Simulation summary

crystal, space group, system, theory, remark, volume per atom [Å³/atom]
TiSiC2, "R3m, rhombohedral", -, PBE, -, 11.8
Cd3PAs, "Cmme, orthorhombic", -, RPBE, -, 26.9
Cr3Co3Ge2, P-6m2, -, PBE, -, 11.7
Co3RuSi4, "R3, rhombohedral", -, PET-OMat-S (machine-learned potential), -, 11.5
Co2Ni2Ru, R-3m, -, PBEsol, not the ground state, 11.1
Sn6SiC5, "Cm, monoclinic", under an applied pressure of 2 GPa, r²SCAN, -, 17.1
Nb2O4Se, "C2/m, monoclinic", under an applied pressure of 6 GPa, PET-OMat-S (machine-learned potential), -, 20.9
Al2AsN, "P-4m2, tetragonal", -, LDA, -, 15.3